First-principles data

When TaS4 (C2/c) is calculated with r2SCAN+rVV10, the valence-band separation Ev1 − Ev2 is 0.98 eV.
We ran r2SCAN on Cs3PbCd2F9 (P-3m1) and found that its valence-band separation Ev1 − Ev2 is 1.67 eV.
When C20H24N2O6 (P-1) is calculated with r2SCAN+rVV10, the valence-band separation Ev1 − Ev2 is 0.34 eV.
When ZrTh₂Sr₃P₆ (C2/m, monoclinic) is calculated with r2SCAN+rVV10, the valence-band separation Ev1 − Ev2 is 0.00 eV.
When RbErSnTe3 (P21/m) is calculated with r2SCAN+rVV10, the valence-band separation Ev1 − Ev2 is 0.33 eV.
When AlRuNbMg (F-43m, cubic) is calculated with r2SCAN, the valence-band separation Ev1 − Ev2 is 0.00 eV.
We ran r2SCAN+rVV10 on Ag₃Rb₂FrAs₂ (R-3m, rhombohedral) and found that its valence-band separation Ev1 − Ev2 is 0.00 eV.
When ordered Sr₁.₅Ca₀.₅PaP₃ (C2/m, monoclinic) is calculated with r2SCAN+rVV10, the valence-band separation Ev1 − Ev2 is 0.00 eV.
When Ho2O3 (P-3m1) is calculated with r2SCAN, the valence-band separation Ev1 − Ev2 is 0.42 eV.
We ran r2SCAN+rVV10 on H₄O₅S (P2₁2₁2₁, orthorhombic) and found that its valence-band separation Ev1 − Ev2 is 0.00 eV.
We ran r2SCAN+rVV10 on Y2SiAt2 (R-3m) and found that its valence-band separation Ev1 − Ev2 is 0.00 eV.
When LaCoSeO6 (P312) is calculated with r2SCAN+U, the valence-band separation Ev1 − Ev2 is 0.14 eV.
We ran r2SCAN+rVV10 on RhCuTl₂Br₆ (Fm-3m, cubic) and found that its valence-band separation Ev1 − Ev2 is 0.00 eV.
We ran r2SCAN on In₂AgSbO₆ (R3, rhombohedral) and found that its valence-band separation Ev1 − Ev2 is 0.06 eV.
We ran r2SCAN on Bi₃Ni₃TaMg₂ (Cc, monoclinic) and found that its valence-band separation Ev1 − Ev2 is 0.00 eV.
When AuCs₆I₂Br₃ (C2/m, monoclinic) is calculated with r2SCAN+rVV10, the valence-band separation Ev1 − Ev2 is 0.57 eV.